First-principles data

[r2SCAN ΔSCF on r2SCAN+rVV10 geometries] amorphous SiO₂ bearing 4.1 OH groups per square nanometer, O atom (in C2H7O3Si; bonded to C and Si) of the adsorbed product of the step O-Si(OMe)3* + H2O → O-Si(OH)(OMe)2* + MeOH (earlier: Si(OMe)4 binds at O-H and loses OMe as MeOH), adsorbed at an areal density of 0.69/nm² (remark: its lab check passed, but had no case like this; one small patch, and a learned potential made the glass; the surface is metastable, as it has a lower form; the product may have lower forms): O 1s core-level binding energy (CLBE, from the surface's pre-adsorption vacuum level, aligned to one measured peak) = 538.02 eV, O 1s core-level shift with respect to the substrate line = -0.18 eV, initial-state contribution to the O 1s core-level shift relative to the substrate peak = -0.66 eV, final-state term of ΔE_B(O 1s) relative to the substrate peak = 0.48 eV
[HSE] beta-Ga₂O₃, substitutional tin impurity at the gallium site next to a substitutional iron impurity at the gallium site, charge +1, spin 5/2, on the Ga site with 6 O at a mean 2.00 Å and the Ga site with 6 O at a mean 2.00 Å, about C1 symmetry, nucleus: O with 2 Ga at 1.84 Å and 1 Fe at 1.93 Å, 1.93 Å from the atom with the most spin: smallest-magnitude principal value of the ¹⁷O hyperfine tensor = -12.7 MHz, ¹⁷O principal hyperfine coupling constant (middle by magnitude) = -16.0 MHz, ¹⁷O A-tensor eigenvalue of largest magnitude = -20.3 MHz, core contribution to the ¹⁷O Fermi contact term = 3.12 MHz
[harmonic transition-state theory on optB88-vdW//rev-vdW-DF2] the reaction Ti(CH3CH(CH3)O)4* → Ti(CH3CH(CH2)O)(CH3CH(CH3)O)3* + H* on Si/Ti-terminated C54-TiSi2(131) (axes a < b < c) (remark: the same calculation in rev-vdW-DF2 missed its lab check on barriers): log10(k_f/s⁻¹) at 200 °C = -2.0, log10(k_f/s⁻¹) at 300 °C = 0.4, log10(k_f/s⁻¹) at 400 °C = 2.2, log10 of the reverse rate coefficient in s⁻¹ per surface site at 300 °C, for unit coverages of the reacting species = 3.4, log10 of the reactive sticking coefficient at 300 °C = 0.0
[ωB97M-V/C-PCM//B3LYP-D4] aqueous Al(OH)₂(H₂O)-AsH₂ + HF reaction (Al–As cleavage, AlAs cluster model), 3 extra explicit H2O, [etchant] = 1 M, direct, adduct-free alternative to the lowest pathway found (remark: this method missed its lab check; the metal has fewer neighbors than in many solids, so may react far more easily than its film; the metal may hold too few waters; ωB97M-V's barriers on metals are below measured ones): largest free energy barrier at 25 °C measured from the reactants or any preceding minimum = 58.7 kJ mol⁻¹
[r2SCAN on HSE06 geometries] cubic Y₂O₃ (#206), interstitial oxygen next to a substitutional germanium impurity at the yttrium site, charge +2, spin 1/2, on the Y site with 6 O at a mean 2.28 Å, about C1 symmetry, nucleus: O with 1 O at 1.44 Å and 3 Y at 2.25 to 2.39 Å, 3.45 Å from the atom with the most spin (remark: in a test radical the isotropic part was over 25% off the all-electron value): ¹⁷O isotropic hyperfine coupling constant = -3.81 MHz, ¹⁷O dipolar hyperfine coupling T (A∥ = a_iso + 2T) = -7.44 MHz
[HSE] ordered Hf₀.₅Zr₀.₅O₂ (#7), hydrogen interstitial next to a substitutional yttrium impurity at the hafnium site, polar orthorhombic phase, Hf and Zr in alternate (001) planes, charge -1, spin 1/2, about C1 symmetry, nucleus: Zr with 7 O at 2.03 to 2.30 Å, 3.55 Å from the atom with the most spin (remark: hardly checked against measurements for such a metal; this charge is never the stable one; much of the isotropic part may be the PAW potential's error; the isotropic part is numerically unsure by about 3 MHz; the orbital term is left out, and may be large; the isotropic part lacks core polarization): ⁹¹Zr Fermi contact term A_iso = -11.8 MHz
[HSE] interstitial O near the interface of SiO2 on the polar faces of 4H-SiC, 0.4 Å into the amorphous SiO2 from interface 2, the C face, (000-1), of 4H-SiC against SiO2, bonded to 1 C + 1 Si at charge +1, bonded to 3 Si at charge -2 (remark: one site in one model): net spin moment of the cell at charge +1 = 1 Bohr magnetons, minimum bond length at the O atom (O–C bond), charge state +1 = 1.321 Å, IAO charge of the O atom, charge state +1 = -0.49 e, largest local magnetic moment by Hirshfeld analysis, on O, charge state +1 = 0.23 Bohr magnetons
[ωB97X-D3(BJ)] the product complex of the gas-phase protolysis InCp + HBr → InBr + CpH, singlet: H–C distance (bond formed in the reaction) = 1.11 Å, Mayer bond order for the hydrogen–carbon bond established in the course of the reaction = 0.92
[HSE06 ΔSCF on r2SCAN+rVV10 geometries] am-HfO₂ with a surface F concentration of 6.7 at./nm², surface F atom (bonded to 2 Hf, and to Hf of the adsorbate; 2.0 Å below the adsorbate-free surface's top heavy atom) beside intact adsorbed Hf(NMe2)4, adsorbed at an areal density of 0.84/nm² (remark: its lab check passed, but had no case like this; one small patch, and a learned potential made the glass; the surface is metastable, as it has a lower form): F 1s core-level binding energy (CLBE, from the surface's pre-adsorption vacuum level, aligned to one measured peak) = 691.17 eV
[PBEsol ΔSCF on HSE06 geometries] monoclinic HfO₂(001)/amorphous SiO₂ stack, O atom (bonded to 3 Hf at 2.02 to 2.07 Å; 2.3 Å from the defect's centre; 6.0 Å into the monoclinic HfO2 from the interface) at interstitial H (charge -1; 4.5 Å into the monoclinic HfO2 from the interface) in a stack (remark: atoms' shifts narrowly missed their lab check; one small model of the interface): O 1s binding energy shift with respect to the same atom without the defect = -0.15 eV, O 1s chemical shift due to initial-state effects, relative to the same atom in the defect-free system = -0.15 eV, final-state component of the O 1s CLS vs. the same atom in the defect-free cell = 0.00 eV
[r²SCAN] rutile GeO₂, substitutional tungsten impurity at the germanium site, μ_tot(q = +1) = 1 μB, μ_tot(q = 0) = 2 μB (remark: one charge would lose its carrier to a band; from an extrapolated curve; such barriers missed their lab check, and real ones can be far lower): Marcus barrier for electron capture in charge state +1 = 0.24 eV, Marcus hole-capture barrier, q = 0 = 1.19 eV
[DD-PBE0 on HSE06 geometries] Si, substitutional sulfur impurity next to a substitutional bismuth impurity, charge 0, spin 1/2, about Cs symmetry, nucleus: Si with 4 Si at 2.36 to 2.37 Å, 5.85 Å from the atom with the most spin, mean of 2 alike (remark: probably depends on the cell's size; the isotropic part lacks core polarization): A_iso(²⁹Si) = -21.1 MHz, ²⁹Si dipolar hyperfine coupling T (A∥ = a_iso + 2T) = -0.53 MHz
[HSE] amorphous Ga-Zn oxide (Ga:Zn = 2:1), O vacancy with one H 3.6 Å away (charge 0; as H on metal; the missing O was bonded to 2 Ga and 1 Zn; the metals nearest to the vacant site are Ga at 1.6 Å, Ga at 1.8 Å, Zn at 2.1 Å, Ga at 3.2 Å and Ga at 3.3 Å) (remark: not checked against measurements; a learned potential made the glass): excess energy over the mean of the next higher and next lower charge states (positive means never the ground state) = 1.12 eV
[HSE06 on r2SCAN geometries] amorphous ternary oxide containing indium and zinc in a mole ratio of 2 to 1, In atom (with a share of the trapped electrons; neighbours O at 2.20, 2.20, 2.25 and 2.30 Å; nearest metal Zn at 2.60 Å; 1.84 Å from the defect) at an O vacancy (charge 0; the missing O was bonded to 1 In and 2 Zn; nearest metals Zn at 1.7 Å, In at 1.8 Å, Zn at 2.4 Å, In at 3.5 Å and In at 3.5 Å) (remark: such values missed their lab check, which had only other elements; a learned potential made the glass; includes a lasting rearrangement of the glass): ¹¹⁵In nuclear quadrupole coupling constant (C_Q) = -259 MHz, EFG asymmetry parameter η = 0.76
[TASK on r2SCAN geometries] F-43m InSb containing 2.3×10²⁰ cm⁻³ of Sn_In defects (1.56% of In sites), periodically repeated neutral impurity, at the pure host's r2SCAN+rVV10 lattice constants, SOC not included (remark: the same calculation in HSE06 missed its lab check; the sampled k-points may miss some valleys): increase in the optical gap ΔE_g,opt (undoped host, equal electron density in jellium) = 0.956 eV, electron optical mass in the jellium-doped pure host at equal carrier density = 0.175 m_0, unscreened plasma energy ħω_p of the undoped host at the same electron density in jellium = 1.33 eV
[LAK ΔSCF on r2SCAN geometries] amorphous ternary oxide containing gallium and zinc in a mole ratio of 1 to 1, Ga atom (with a share of the trapped electrons; neighbours O at 1.84, 1.97 and 1.98 Å; nearest metal Zn at 2.65 Å; 1.62 Å from the defect) at an O vacancy (charge 0; the missing O was bonded to 1 Ga and 3 Zn; nearest metals Zn at 1.6 Å, Ga at 1.6 Å, Zn at 1.8 Å, Ga at 3.0 Å and Zn at 3.0 Å) (remark: not checked against measurements; a learned potential made the glass): Ga 2p binding energy relative to the average for gallium in the defect-free film = -0.18 eV
[RPBE//rev-vdW-DF2] reaction Co(iPr-amd)2* → Co(iPr-amd)* + iPr-amd* on Si-terminated CoSi2(111), iPr-amd: N,N'-diisopropylacetamidinate (remark: may be bound too weakly, as this method favours another spin): transition-state energy relative to the gas-phase reactant = 1.10 eV
[DD-RSH-CAM] ordered In₀.₂₅Al₀.₇₅P (#215), nickel interstitial, ordered alloy: nearest-neighbour Ni–P distance, charge state +2 = 2.35 Å, nearest-neighbour Ni–P distance, charge state +1 = 2.36 Å
[r2SCAN ΔSCF on r2SCAN+rVV10 geometries] W(110) with half a monolayer of O adsorbed at three-fold hollows in a (2×1) pattern, surface W atom (bonded to O and 10 W, and to N of the adsorbate; 1.0 Å below the adsorbate-free surface's top heavy atom) beside the adsorbed product of the step SiMe3(NMe2) → SiMe3* + NMe2*, adsorbed at an areal density of 0.88/nm² (remark: its lab check passed, but had no case like this; the product may have lower forms): W 4f7/2 core-level binding energy relative to E_F (calibrated against one experimental peak) = 31.67 eV, W 4f7/2 core-level shift with respect to the substrate line = 0.28 eV, initial-state contribution to the W 4f7/2 core-level shift relative to the substrate peak = 0.37 eV, final-state term of ΔE_B(W 4f7/2) relative to the substrate peak = -0.09 eV
[harmonic transition-state theory on RPBE//rev-vdW-DF2] N₂H₄* dissociation to NH₂NH* + H* on CH₂CHCH₂/Mo(321) with 2.7 CH₂CHCH₂ species/nm², in-plane cell area 1.11 nm²: log10 of the reverse rate coefficient in s⁻¹ per surface site at 300 °C, for unit coverages of the reacting species = 1.4
[r2SCAN+rVV10] amorphous SiO₂ with one OH group per six Si atoms (Si₃₆O₇₅H₆ model), reaction Si-O + H2S → Si-SH + H-O of one molecule with one Si-O bond, pre-reaction complex at one 1.63 Å bond chosen for a low-energy transition state, attacked Si bonded to 4 O, leaving O bonded to 2 Si, Si–O–Si angle 136° (remark: the glass is a bond-switching model): Bader charge on the attacked Si atom = 3.26 e, Bader charge on the leaving O atom = -1.63 e, net atomic charge of the molecule's S from Bader analysis = 0.07 e, net atomic charge of the transferred H from Bader analysis = -0.01 e
[TASK on r2SCAN geometries] P6_3mc ZnO with a substitutional Nb_Zn concentration of 5.9×10²⁰ cm⁻³ (1.39% of Zn sites), dopants neutral and periodically arranged, cell fixed at undoped r2SCAN, Wyckoff site symmetry m, no SOC (remark: the same calculation in HSE06 missed its lab check; another form is close in energy, and other methods may prefer it): optical effective mass along the c axis (undoped host, rigid bands, same electron concentration) = 0.447 m_0, optical effective mass normal to c of the undoped host at the same electron density in the rigid-band approximation = 0.467 m_0
[r2SCAN on HSE06 geometries] wurtzite AlN (P63mc), Ca on Al's site next to Li on Al's site, charge 0, spin 1/2, about C1 symmetry, nucleus: N with 4 Al at 1.86 to 1.90 Å, 2.84 Å from the atom with the most spin: ¹⁴N quadrupole coupling constant e²qQ/h = 0.19 MHz, site spin magnetisation (Voronoi-cell integration) = 0.028 electrons
[r2SCAN ΔSCF on r2SCAN+rVV10 geometries] bare α-Al2O3(0001), surface Al atom (bonded to 3 O, and to Cl of the adsorbate; 0.4 Å above the adsorbate-free surface's top heavy atom) beside the adsorbed product of the step BCl3 → BCl2* + Cl*, coverage 0.73 per nm² (remark: its lab check passed, but had no case like this; the product may have lower forms): Al 2p3/2 core-level shift with respect to the substrate line = 1.31 eV, initial-state contribution to the Al 2p3/2 core-level shift relative to the substrate peak = 0.99 eV, final-state term of ΔE_B(Al 2p3/2) relative to the substrate peak = 0.32 eV
[r2SCAN+rVV10] Pb adatom on free-standing 1H-MoSe₂ monolayer with a Mo monovacancy (remark: not checked against measurements; a trap on the path costs more to leave; leaving the opening costs more): penetration barrier through the sheet from the landing site = 0.99 eV
[HSE06 on r2SCAN+rVV10 geometries] polar orthorhombic (Pca21) HfO2 with Al on 6.25% of the cation sites and Ta on 6.25% of the cation sites, clamped to the polar phase's (001) plane at 0% biaxial strain, in its own lowest orientation, one quasi-random Hf28Al2Ta2O64 cell (remark: not checked against measurements): energy relative to the polar orthorhombic Pca2_1 film = -0.1 meV per formula unit
[HISS] Ga dangling bond with two As and one O back-bond near the Al₂O₃/cation-terminated In₀.₅Ga₀.₅As(001) interface, 0.5 Å into the In0.5Ga0.5As from interface 1, the upper cation-terminated (001) face of In0.5Ga0.5As against Al2O3, total charge 0, reaction: among the atoms of Ga• + NH3, a step that breaks N-H and forms Ga-H and Al-O (remark: one path at one site in one model; an end point may not be fully relaxed; the path dips below its end; the products have a lower arrangement; not checked against measurements): reaction energy, ΔE = 1.49 eV
[RPBE//rev-vdW-DF2] reaction Ir(EtCp)(chd)* → Ir(cyclo[C(CHCH3)CHCHCHCH])(chd)* + H* on Ir(211) precovered with 7.7 O per nm², 1.82 nm² cell, chd: 1,3-cyclohexadiene (remark: an adsorbate's ring lies on the surface, and has nearly left its metal; DFT didn't follow the whole path; the reactant is unbound in this method, so this means little): forward barrier E_a,fwd, referenced to the adsorbed reactant = 0.55 eV
[RPBE on r2SCAN geometries] HfC (Fm-3m), Sb migration by the vacancy mechanism, on Hf's site, paired with a vacancy of Hf (remark: not checked against measurements): vacancy–solute binding energy, positive for attraction = 2.15 eV
[HSE] hexagonal La2O3 (P-3m1), Bi on La's site, charge +1, spin 1/2, about C3v symmetry, nucleus: La with 7 O at 2.35 to 2.74 Å, 3.58 Å from the atom with the most spin, mean of 3 alike (remark: this charge is never the stable one; the isotropic part lacks core polarization): ¹³⁹La isotropic hyperfine coupling constant = -4.22 MHz, ¹³⁹La dipolar hyperfine term A_dip (A∥ = A_iso + 2A_dip) = 0.19 MHz
[r2SCAN with HSE06 band edges] zinc-blende BP (F-43m), interstitial Ag (remark: a lower state may be missing): most positive stable charge state = 1 e, lower limit of the stable charge states = 0.00 e
[HSE] wurtzite BeO (#186), substitutional gold impurity at the beryllium site: 0–0 transition energy for electron capture starting from charge state 0 = 6.19 eV, E_rel (e⁻ capture at q = 0) = 1.25 eV, mean phonon energy ħω for electron capture at q = 0 = 95 meV, lower-bound Huang-Rhys factor for capture of an electron by the defect with charge 0 = 13.1, classical barrier height E_b for radiationless electron capture at defect charge 0 = 4.91 eV, luminescence band maximum for radiative capture of an electron by the defect with charge 0 = 4.95 eV